Computed values

ZnMgLi$_2$N$_2$ (#160) (+4.5% shear strain between [11-20] and [1-100]) was studied in r2SCAN+D4, where its static dielectric constant ε$_0$ equals 11.9.
Within DFT-r2SCAN, Fe2Ga2S5 (P-3m1) (-1.2% uniaxial strain along [11-20]) (remark: not the ground state; doubtful: the run may have ended in a false, metastable or unconverged electronic or spin state) is found to have an average DOS within approximately ±0.2 eV of the Fermi level of 0.559 states/eV per atom and a near-E$_F$ spin polarization of -99.63 %.
ZnSiN$_2$ (#160) was studied in DFT-r2SCAN, where its formation energy from the elements equals -0.64 eV atom⁻¹.
Within DFT-PBEsol, YMgNO (#123) is found to have a lowest ω$_{opt}$(Γ) (< 0 if imaginary) of -54.56 cm-1.
Within DFT-HSE06, diamond (C) (+1.5% shear strain between [110] and [001]) is found to have a calculated direct band gap of 6.782 eV. When unstrained C (diamond, Fd-3m) is measured, the smallest direct gap is 7.3 eV.
AlB2-type TiB$_2$ (-2.25% uniaxial strain along [11-20]) was studied in DFT (LDA), where its lowest ω$_{opt}$(Γ) (< 0 if imaginary) equals 529.6 cm-1.
HfZnN$_2$ (#166) was studied in DFT-r2SCAN (remark: doubtful), where its effective mass of electrons equals 0.51 mₑ.
Sc$_3$Na$_2$RbSe$_6$ (#8) was studied in DFT-HSE06, where its calculated direct band gap equals 2.933 eV.
Within DFT-r2SCAN, GaAl$_5$ (#65) is found to have a D$_{calc}$ of 3.535 g/cm^3, a mean distance to the closest neighbouring atom of 2.799 Å, a cell length a of 4.059 Å, a unit cell dimension b of 12.05 Å, a unit-cell parameter c of 3.931 Å and an average nearest-neighbor distance at the 12-coordinate Ga site of 2.837 Å.
Within DFT-r2SCAN, AlGa$_2$Y$_2$N$_5$ (#160) (remark: without LO-TO splitting) is found to have a highest phonon wavenumber at q = 0 (without LO–TO splitting) of 762 cm-1.
AuCuBaF$_6$ (#5) was studied in DFT-PBEsol (remark: doubtful: the gap is so narrow that the bands may be inverted), where its hole effective mass (harmonic mean over directions) equals 1.135 mₑ.
Hg$_2$Cd$_2$MgS$_5$ (#160) was studied in DFT-r2SCAN (remark: without LO-TO splitting), where its highest phonon wavenumber at q = 0 (without LO–TO splitting) equals 362 cm-1.